We ran GGA-PBEsol on monoclinic CaCu$_{3}$AuAl$_{8}$ in C2/m, monoclinic and found that its near-Fermi-level density of states (DOS, window half-width ≈ 0.4 eV) is 0.237 states/eV per atom.
We ran MS-B86bl on a neutral native F interstitial in rhombohedral BaO$_{2}$F in R3m, rhombohedral (supercell size: 32 atoms) and found that its near-Fermi-level density of states (DOS, window half-width ≈ 0.4 eV) is 0.737 states/eV per atom.
When cubic Nb$_{6}$MnAl in Pm-3, cubic is calculated with DFT-LDA, the near-Fermi-level density of states (DOS, window half-width ≈ 0.4 eV) is 0.794 states/eV per atom.
We ran GGA-PBEsol on substitutional Pb on the In site in hexagonal LaZnIn in P6$_{3}$mc, hexagonal (on 1 of 8 sublattice sites) and found that its near-Fermi-level density of states (DOS, window half-width ≈ 0.4 eV) is 0.415 states/eV per atom.